Calculated properties

(100) Ti2Ga3 surface (space group P4/m), 9.3-Å-thick slab
functional: r2SCAN+SOC
density of states within about 0.2 eV of the Fermi level: 0.590 states/eV per atom